Calculated properties

According to PBEsol, BeSiSb2 (#122) (remark: doubtful) has a static dielectric constant κ of 14.
According to PBEsol, Cu3Au-type PtNi3 has a magnetization M of 0.6 μB/atom. Experiment gives PtNi3 (Pm-3m) a saturation moment per atom of 0.38 μB (Cu3Au type (L1_2), ordered, annealed, ordered; extrapolated to 0 K).